Calculated properties

With DFT (r2SCAN), we obtain for a silicon dopant on an oxygen site (site 1 of 2) in Rh2O3(II)-type Fe2O3 [Pbcn] (1-in-24 replacement) a net magnetic moment of the simulation cell (spin only) of 70 μB and a highest spin magnetic moment among all atomic sites of 3.935 μB.
With hybrid DFT (HSE06), we obtain for a (11-20)-oriented surface of Cd3HgTe4 [P3m1] (4.6 Å thick layer) a mean nearest-neighbour distance of 2.752 Å, a film thickness (nucleus to nucleus) of 2.773 Å and a shortest interatomic contact of 2.738 Å.